bare monoclinic-phase HfO₂ (-111) substrate, surface Hf atom (bonded to 6 O, and to Cl of the adsorbate; 1.4 Å below the adsorbate-free surface's top heavy atom; Hf-O 2.07 to 2.13 Å, Hf-adsorbate Cl 2.93 Å; one of 2 alike) beside the adsorbed product of the step SiCl3* → SiCl2* + Cl* (earlier: Si2Cl6 dissociates at its bond to SiCl3; SiCl3 = trichlorosilyl), surface coverage 0.76 nm⁻²
functional: HSE06 ΔSCF on r2SCAN+rVV10 geometries
remark: its lab check passed, but had no case like this; its calibration, in a metal, may not carry over; the product may have lower forms; less sure for a transition metal in a compound
core-level Hf 4f7/2 binding energy (from the vacuum level of the adsorbate-free surface, calibrated to one measured line): 21.65 eV